SrZnOTe (Cmcm) | PBEsol | average volume per atom: 23.9 Å3/atom
CdZn₅O₆ (P4̄m2), with the lattice vectors of MgZn₅O₆ | PBE | harmonic mean of the directional hole effective masses: 0.277 mₑ
Co₅AgNi₄ (P3m1) | PBE | net magnetic moment μ: 1.10 μ_B/atom
Sb3InO4Se2 (Amm2) | PBEsol | calculated band gap: 0.00 eV
A-site-ordered spinel CuInCr₄S₈ | PBEsol (remark: doubtful) | electronic density of states near the Fermi level (within about 0.4 eV): 0.112 states/eV per atom | spin polarization near the Fermi level: 44.48 %
GdPt₃ (Pm3̄m) | WC | electronic density of states near the Fermi level (within about 0.2 eV): 0.666 states/eV per atom | mean Fermi speed: 4.176 10⁵ m/s | spin polarization near the Fermi level: -2.70 % | largest atomic spin magnetic moment: 6.935 μ_B
Cu2Se (Pn-3m) | PBE0 | calculated lowest direct band-gap energy E_dir: 3.675 eV [experiment: Cu2Se (fluorite, Fm-3m): band gap 1.2 eV (300 K, direct, uncertain)]
BaCaF₂Cl₂ (R3m) | PBE+D3 | C33: 77.72 GPa | C44: 5.12 GPa
SnAg₂Cd (Fm3̄m), under 12 GPa pressure | PBE | electronic density of states near the Fermi level (within about 0.2 eV): 0.313 states/eV per atom
Sn₄SSeTe₂ (Pm) | rev-vdW-DF2 | calculated density: 5.934 g/cm3 | average nearest-neighbor distance: 2.840 angstrom | unit-cell edge length a: 4.640 angstrom | lattice parameter b: 4.292 angstrom | c-axis lattice parameter: 11.82 angstrom | lattice parameter β (conventional cell): 90.31 degrees
zinc-blende GaN (F4̄3m) | GW (G0W0@PBE) | calculated band gap: 2.62 eV [experiment: band gap 3.23 eV (β, 300 K, direct)]
HfVO4 (Cmmm), +0.75% uniaxial strain along [001] | PBEsol | longest V–neighbour distance in the first coordination sphere: 1.968 angstrom | mean transverse normal strain: -0.277 %